With B3LYP-D4/C-PCM with 12 explicit outer waters, we obtain for aqueous-phase [Ba(C5H7O2)(H2O)7]+ (capped square antiprismatic, singlet, ligand bound by 2 carbonyl O; ligand, in any protonation state: acetylacetonate) an average bond distance between Ba and the ligand's carbonyl O of 2.771 Å, a Ba–water bond distance (avg.) of 2.917 Å, a H-bond count with outer waters (solute as donor) of 11 and a no. of H-bonds accepted from outer H₂O of 9.